Simulation summary

With hybrid DFT (HSE06), we obtain for Zn4PS2Br (Pmn2_1) a calculated electronic band gap E_g with SOC included of 2.74 eV and a formation energy with respect to competing phases of 16 meV atom⁻¹.